Calculated properties

| Compound | Symmetry | Method | Remark | Enthalpy of formation [eV/atom] |
|---|---|---|---|---|
| ScHg2AgSe4 | I-42m, #121 | SevenNet-l3i5 (machine-learned potential) | - | -0.58 |
| NiAgLa2Sb2 | P-6m2, #187 | HSE06 | doubtful: it includes the strain energy of another functional's geometry | -0.94 |